{"compound": "SrPtAu11", "space_group": "P-1", "system": "neutral H interstitial, 26-atom cell", "method": "r2SCAN", "DOS within ~0.4 eV of E_F [states/eV per atom]": 0.248}
{"compound": "AlFe2", "space_group": "P-3m1", "method": "MACE-MPA-0 (machine-learned potential)", "cell volume per atom [Å³/atom]": 12.4}
{"compound": "N8Sc7Y", "space_group": "Fm-3m", "system": "neutral Sc vacancy (VSc) (site 1 of 2), vs. pure elements, 32 atoms/cell", "method": "r2SCAN+D3(BJ)-ATM", "E_f [eV]": 10.14}
{"compound": "BaPdInSn2", "space_group": "I4mm", "system": "(100) surface, 4.8 Å film", "method": "r2SCAN+SOC", "work function [eV]": 3.60}
{"compound": "NiPd3Pt4Sn4", "space_group": "Cm", "method": "LDA", "DOS within ~0.4 eV of E_F [states/eV per atom]": 0.347}
{"compound": "F3Ga", "space_group": "Cmcm", "system": "neutral F vacancy (VF) (site 2 of 4), 24-atom host supercell, Ga-rich regime", "method": "HSE06", "E_f [eV]": 2.07}
{"compound": "Y2Ge3N4O3", "system": "(100) film, about 8 Å thick (on the ordered crystal's own axes)", "method": "HSE06", "theoretical minimum direct energy gap [eV]": 1.928}
{"compound": "Ni4P2Zr", "space_group": "P42/mnm", "system": "(0 0 1) facet, 7.1-Å-thick slab", "method": "MACE-MPA-0 (machine-learned potential)", "surface energy γ [J/m²]": 1.99}
{"compound": "AgBiSn2", "space_group": "Cmcm", "method": "r2SCAN", "cell volume per atom [Å³/atom]": 26.0}
{"compound": "Nb6AgHg3", "space_group": "Amm2", "method": "PET-MAD-S 1.6 (machine-learned potential)", "bulk modulus K [GPa]": 129}
{"compound": "BiScTe3", "space_group": "R3m", "system": "freestanding sheet, 1 monolayer", "method": "PET-OMat-S+D3(BJ) (machine-learned potential)", "cleaving energy [J/m²]": 0.53}
{"compound": "C54-Si2Ti", "system": "Ag incorporated on the Si sublattice (AgSi), 1/24 substitution", "method": "r2SCAN+SOC", "remark": "doubtful: it includes the strain energy of another functional's geometry", "substitutional energy [eV]": 2.35}